First-principles data

crystal; symmetry; method; remark; formation energy [eV per atom]; expt.
SnZr2Pb3O9; Cm, monoclinic; PBEsol; -; -2.2; -
beta-SnWO4; -; PBEsol; -; -1.9; SnWO4 (phase not stated): formation enthalpy -1163 kJ/mol (298 K)
AgCu3Pt8; P-4m2, tetragonal; MACE-MPA-0 (machine-learned potential); -; 0.2; -
ZnTi8; I4/mmm, tetragonal; r²SCAN; -; 0.0; -
Zr3Ti5Si8; Pm; LDA; doubtful: it includes the strain energy of another functional's geometry; -0.9; -
Ir5V; Cmmm, orthorhombic; HSE06; doubtful: it includes the strain energy of another functional's geometry; -0.4; -
Zr3NbPd2; P4/mmm; PBEsol; -; -0.4; -
skutterudite Ru4YP12; -; TPSS; doubtful: it includes the strain energy of another functional's geometry; -0.6; -
ZrHf2CN2; Immm, orthorhombic; optB88-vdW; doubtful: it includes the strain energy of another functional's geometry; -1.8; -
Pt4Ta4SiGe3; Cm, monoclinic; PBEsol; -; -0.5; -
Sr2SnS3; C2/c; r²SCAN; doubtful: it includes the strain energy of another functional's geometry; -1.8; -
Cu3Ge; P63/mmc; HSE06; -; 0.0; -
Pd2CoNiSb8; P-1; r²SCAN; -; -0.2; -
Al2MgTe4; Ama2, orthorhombic; HSE06; -; -0.7; -
zirconium(II) oxide; C2/m, monoclinic; r²SCAN; -; -2.7; -
AuRu2Ti3; P4/mmm, tetragonal; PET-OMat-S (machine-learned potential); -; -0.6; -
Al3PdCo2Zr3; P-62m, hexagonal; MACE-MPA-0 (machine-learned potential); -; -0.6; -
Mo4WS4Se6; Cm, monoclinic; rVV10; -; -0.7; -
dirubidium chromium tetrachloride; I4/mmm, tetragonal; r²SCAN+rVV10; doubtful: it includes the strain energy of another functional's geometry; -2.0; -
Rh2FeS4; Fd-3m, cubic; optB88-vdW; -; -0.6; -
Zn3BPO7; Cm; PBEsol; -; -2.0; -
HfZrS3; C2/m; PBEsol; -; -1.7; -
SrBaSb2O7; Amm2, orthorhombic; PBEsol; -; -2.1; -
Sr2RhZn; R3m; r²SCAN; -; -0.4; -